Simulation summary

Hf4S [#221]; MACE-MPA-0 (machine-learned potential) (remark: without LO-TO splitting); highest optical phonon frequency at Γ: 393 1/cm